Computed values

## Ca2HgGa (space group Pmc21)
revTPSS results
V/N: 26.6 Å^3/atom

## BYF (space group C2/m)
r2SCAN+rVV10 results
V/N: 13.8 Å^3/atom

## MgSiAs2 (space group Pna21)
DFT-r2SCAN results
V/N: 23.5 Å^3/atom

## GdBi30CrSe40S8 (space group P1)
r2SCAN+rVV10 results
V/N: 29.3 Å^3/atom

## Hf10AuC8S3 (space group C2/m)
DFT-r2SCAN results
V/N: 14.6 Å^3/atom

## Ni(BF4)F (space group I-4)
r2SCAN+U results
V/N: 11.3 Å^3/atom

## Cu2Al2TeSe3 (space group C2)
DFT-HSE06 results
V/N: 23.3 Å^3/atom

## La8Sn3BiON2F (space group P21)
DFT-r2SCAN results
V/N: 29.3 Å^3/atom

## Cd10P2O4S9F4 (space group P-4)
r2SCAN+rVV10 results
V/N: 20.5 Å^3/atom

## SrPb4Bi5Cu5O10Se5 (space group P4/n)
r2SCAN+rVV10 results
V/N: 18.0 Å^3/atom

## MgB (space group R-3m)
DFT-r2SCAN results
V/N: 12.6 Å^3/atom

## FeCoAl2 (space group P4/mmm)
DFT-r2SCAN results
V/N: 11.7 Å^3/atom

## Zr2CBi2 (space group P-3m1)
DFT-r2SCAN results
V/N: 23.2 Å^3/atom

## Mg6Cd23SnSe30 (space group P1)
HSEsol results
V/N: 27.8 Å^3/atom

## AgVMoTeO8 (space group C2)
DFT-r2SCAN results
V/N: 13.5 Å^3/atom

## PtOsP8F24 (space group R3m)
HSE06+D3 results
V/N: 16.0 Å^3/atom